DFT results

| compound | symmetry | case | functional | result |
|---|---|---|---|---|
| lanthanum tantalate (LaTaO4) | P-4m2 | - | DFT (PBEsol) | energy of formation -3.0 eV per atom |
| TiSiO4 | C2 | +1.5% biaxial strain in the (100) plane, other dimensions held | DFT (PBE) | hole mass (harmonic mean over directions) 1.587 m_e |